| crystal | system | functional | remark | result |
|---|---|---|---|---|
| H interstitial in amorphous In-Ga-O (In:Ga = 1:5) | 180-atom cell, configuration 6 | r2SCAN + transition-state theory | a learned potential made the glass; the activation energy is too high, to judge by measurements | base-10 logarithm of the defect diffusivity in cm²/s at 100 °C in the +1 charge state -22.7; base-10 logarithm of the defect diffusivity in cm²/s at 200 °C in the +1 charge state -18.3; base-10 logarithm of the defect diffusivity in cm²/s at 300 °C in the +1 charge state -15.3; base-10 logarithm of the defect diffusivity in cm²/s at 400 °C in the +1 charge state -13.2 |
| interstitial H in amorphous InGaZnO4 (cooled at 270 K/ps) | 168-atom sample no. 1 | HSE06 + transition-state theory with r2SCAN prefactors | a learned potential made the glass; the activation energy is too high, to judge by measurements | base-10 logarithm of the defect diffusivity in cm²/s at 100 °C in the +1 charge state -19.1; base-10 logarithm of the defect diffusivity in cm²/s at 200 °C in the +1 charge state -15.2; base-10 logarithm of the defect diffusivity in cm²/s at 300 °C in the +1 charge state -12.7; base-10 logarithm of the defect diffusivity in cm²/s at 400 °C in the +1 charge state -10.9 |
| an O vacancy in amorphous In-Zn oxide (In:Zn = 1:3) | 153-atom sample no. 6 | r2SCAN + transition-state theory | a learned potential made the glass; not checked against measurements; corrected for the glass's own relaxation | base-10 logarithm of the defect diffusivity in cm²/s at 100 °C in the +2 charge state -19.3; base-10 logarithm of the defect diffusivity in cm²/s at 200 °C in the +2 charge state -15.2; base-10 logarithm of the defect diffusivity in cm²/s at 300 °C in the +2 charge state -12.6; base-10 logarithm of the defect diffusivity in cm²/s at 400 °C in the +2 charge state -10.8 |
| O-vacancy defect in a-In-Ga-Zn-O of metal composition In:Ga:Zn = 1:1:2 (atomic) | 162-atom cell, configuration 8 | HSE06 + transition-state theory with r2SCAN prefactors | a learned potential made the glass; not checked against measurements; corrected for the glass's own relaxation | base-10 logarithm of the defect diffusivity in cm²/s at 100 °C in the +2 charge state -15.8; base-10 logarithm of the defect diffusivity in cm²/s at 200 °C in the +2 charge state -12.9; base-10 logarithm of the defect diffusivity in cm²/s at 300 °C in the +2 charge state -11.1; base-10 logarithm of the defect diffusivity in cm²/s at 400 °C in the +2 charge state -9.8 |
| V_O in a-In-Ga-O (In:Ga = 1:2) | 180-atom cell, configuration 1 | HSE06 + transition-state theory with r2SCAN prefactors | a learned potential made the glass; not checked against measurements; a lower path may be missing | log10 D (cm²/s) at 100 °C, E_F at the CBM, with trapping in charge state 0 -18.0; log10 D (cm²/s) at 200 °C, E_F at the CBM, with trapping in charge state 0 -14.2; log10 D (cm²/s) at 300 °C, E_F at the CBM, with trapping in charge state 0 -11.7; log10 D (cm²/s) at 400 °C, E_F at the CBM, with trapping in charge state 0 -10.0 |
| V_O in a-In-Ga-O (In:Ga = 1:1) | 180-atom cell, configuration 3 | DD-PBE0 + transition-state theory with r2SCAN prefactors | a learned potential made the glass; not checked against measurements; the highest saddle's energy is only estimated; corrected for the glass's own relaxation | base-10 logarithm of the defect diffusivity in cm²/s at 100 °C in the +2 charge state -24.2; base-10 logarithm of the defect diffusivity in cm²/s at 200 °C in the +2 charge state -19.6; base-10 logarithm of the defect diffusivity in cm²/s at 300 °C in the +2 charge state -16.5; base-10 logarithm of the defect diffusivity in cm²/s at 400 °C in the +2 charge state -14.4 |
| O-vacancy defect in a-In-Ga-Zn-O of metal composition In:Ga:Zn = 3:1:2 (atomic) | mean of the samples | HSE06 + transition-state theory with r2SCAN prefactors | a learned potential made the glass; not checked against measurements | log10 D (cm²/s) at 100 °C, E_F at the CBM, with trapping in charge state 0 -20.6; log10 D (cm²/s) at 200 °C, E_F at the CBM, with trapping in charge state 0 -16.5; log10 D (cm²/s) at 300 °C, E_F at the CBM, with trapping in charge state 0 -13.9; log10 D (cm²/s) at 400 °C, E_F at the CBM, with trapping in charge state 0 -12.0 |
| an O vacancy in amorphous Ga2O3 | 180-atom sample no. 6 | r2SCAN + transition-state theory | a learned potential made the glass; not checked against measurements; corrected for the glass's own relaxation | log10 D (cm²/s) at 100 °C, E_F at the CBM, with trapping in charge state 0 -26.3; log10 D (cm²/s) at 200 °C, E_F at the CBM, with trapping in charge state 0 -21.0; log10 D (cm²/s) at 300 °C, E_F at the CBM, with trapping in charge state 0 -17.6; log10 D (cm²/s) at 400 °C, E_F at the CBM, with trapping in charge state 0 -15.2 |
| V_O in a-Ga-Zn-O (Ga:Zn = 1:5) | 150-atom cell, configuration 1 | HISS + transition-state theory with r2SCAN prefactors | a learned potential made the glass; not checked against measurements | base-10 logarithm of the defect diffusivity in cm²/s at 100 °C in the +2 charge state -21.8; base-10 logarithm of the defect diffusivity in cm²/s at 200 °C in the +2 charge state -17.5; base-10 logarithm of the defect diffusivity in cm²/s at 300 °C in the +2 charge state -14.8; base-10 logarithm of the defect diffusivity in cm²/s at 400 °C in the +2 charge state -12.8 |
| an O vacancy in amorphous In-Ga-Zn oxide (In:Ga:Zn = 1:4:1) | 174-atom sample no. 5 | r2SCAN + transition-state theory | a learned potential made the glass; not checked against measurements | base-10 logarithm of the defect diffusivity in cm²/s at 100 °C in the +2 charge state -19.1; base-10 logarithm of the defect diffusivity in cm²/s at 200 °C in the +2 charge state -15.5; base-10 logarithm of the defect diffusivity in cm²/s at 300 °C in the +2 charge state -13.2; base-10 logarithm of the defect diffusivity in cm²/s at 400 °C in the +2 charge state -11.5 |
| interstitial H in amorphous In-Zn oxide (In:Zn = 1:1) | 162-atom sample no. 6 | HSE06 + transition-state theory with r2SCAN prefactors | a learned potential made the glass; the activation energy is too high, to judge by measurements; the highest saddle's energy is only estimated | base-10 logarithm of the defect diffusivity in cm²/s at 100 °C in the +1 charge state -15.9; base-10 logarithm of the defect diffusivity in cm²/s at 200 °C in the +1 charge state -12.9; base-10 logarithm of the defect diffusivity in cm²/s at 300 °C in the +1 charge state -11.1; base-10 logarithm of the defect diffusivity in cm²/s at 400 °C in the +1 charge state -9.9 |
| an O vacancy in amorphous In-Ga oxide (In:Ga = 2:1) | mean over samples | HSE06 (relaxed in HSE06) + transition-state theory with r2SCAN prefactors | a learned potential made the glass; not checked against measurements | base-10 logarithm of the defect diffusivity in cm²/s at 100 °C in the +2 charge state -18.7; base-10 logarithm of the defect diffusivity in cm²/s at 200 °C in the +2 charge state -15.0; base-10 logarithm of the defect diffusivity in cm²/s at 300 °C in the +2 charge state -12.5; base-10 logarithm of the defect diffusivity in cm²/s at 400 °C in the +2 charge state -10.8 |